Formula & Space group & Method & Result \\
\hline
Cd$_3$BeS$_3$Se & P3m1 & DFT-PBE & ΔH$_f$ -0.58 eV/atom \\
Ga3AlNAs3 & Cm & DFT-PBE & volume per atom 20.2 Å3/atom \\